wurtzite ZnO (P63mc), interstitial O, charge +1, spin 1/2, about C1 symmetry, nucleus: Zn with 4 O at 1.92 to 2.10 Å, 2.1 Å from the atom with the most spin / PBEsol on HSE06 geometries / quadrupole coupling eQVzz/h of ⁶⁷Zn 40.5 MHz / net spin on the atom (in its Voronoi cell) 0.022 electrons
InGaZnO₄ (#10), complex of F replacing O and Li replacing Zn, Ga and Zn ordered in rows, charge +2, spin 1, on the O site with 3 In and 1 Zn at a mean 2.12 Å, about C1 symmetry, nucleus: Zn with 4 O at 1.93 to 1.99 Å, 2.55 Å from the atom with the most spin / HSE / quadrupole coupling eQVzz/h of ⁶⁷Zn -6.87 MHz / field-gradient asymmetry η 0.38 / net spin on the atom (in its Voronoi cell) 0.008 electrons / net s spin on the atom (in its PAW sphere) -0.005 electrons / net p spin on the atom (in its PAW sphere) -0.005 electrons / net d spin on the atom (in its PAW sphere) 0.018 electrons
cubic In₂O₃, complex of Zn replacing In and a H interstitial, charge +1, spin 1/2, on the In site with 6 O at a mean 2.19 Å, about C1 symmetry, nucleus: Zn with 4 O at 1.97 to 2.12 Å, part of the defect, 2.61 Å from the atom with the most spin / HSE / quadrupole coupling eQVzz/h of ⁶⁷Zn -10.5 MHz / field-gradient asymmetry η 0.45 / net spin on the atom (in its Voronoi cell) 0.002 electrons / net s spin on the atom (in its PAW sphere) -0.005 electrons / net p spin on the atom (in its PAW sphere) -0.005 electrons / net d spin on the atom (in its PAW sphere) 0.013 electrons